Calculated properties

Q: What does RPBE//rev-vdW-DF2 give for the reaction dmap* → CH3N(CH3)CH2C(CH3)O* + H* on Al-terminated NiAl(100) (dmap: 1-dimethylamino-2-propoxide) (remark: not checked against measurements)?
A: The reaction energy (each species adsorbed separately) is -0.16 eV.

Task: estimate the HSE06-D3(BJ)//r2SCAN+rVV10 result for the reaction AlMe3 → AlMe2* + Me* (dissociative adsorption) on bare WO3(001) slab of the monoclinic polymorph (1.08 nm² supercell) (remark: not checked against measurements).
Answer: reaction energy (from the separated reactants to the product) -0.44 eV